Simulation summary

- Hf3Te2 (No. 139), r2SCAN structure: DFT-PBEsol (remark: without dispersion, so weakly bound layers or chains may lie too far apart) G/A (ballistic) across (001) 0.0715 ×10¹⁵ S/m², G/A (ballistic) across (100) 0.344 ×10¹⁵ S/m², G/A (ballistic) across (110) 0.335 ×10¹⁵ S/m², G/A (ballistic) across (101) 0.338 ×10¹⁵ S/m², G/A (ballistic) across (111) 0.332 ×10¹⁵ S/m²
- amorphous sp²-bonded BN, reaction B-N + HF → B-F + H-N of one molecule with one B-N bond, at one 1.46 Å bond picked as typical, with the attacked B bonded to 3 N, and the leaving N to 3 B at angles of 121° and 129° to the bond: PBE0-D3(BJ) on r2SCAN+rVV10 geometries (remark: not checked against measurements; the glass is a bond-switching model) energy of the pre-reaction complex relative to the gas-phase molecule and the bare glass -0.42 eV
- neutral Fe atom interacting with a neutral Sb atom in vacuum, lowest electronic state found, spin-unrestricted: scalar-relativistic r2SCAN (remark: spin-contaminated, so the true ground state's may differ) Nα − Nβ at R = 1.6 Å 1, Nα − Nβ at R = 1.8 Å 3
- θ-TaN (P-6m2), r2SCAN structure: DFT-PBEsol (remark: its Fermi surface is small, so slight doping could change this greatly) vF (Fermi-surface average) 4.30 ×10⁵ m/s